When a substitutional Hf impurity at the Y site (HfY) in PdYGe$_2$ (P2$_1$/m, #11) (1 out of 8) is calculated with r2SCAN, the ΔE$_{sub}$ is 1.84 eV. When Pb substituting for Cu (site 1 of 2) in Cu4Ga3AlO8 (P2/m) (1 in 8) is calculated with r2SCAN+rVV10+SOC (remark: doubtful: it includes the strain energy of another functional's geometry), the ΔE$_{sub}$ is 1.35 eV.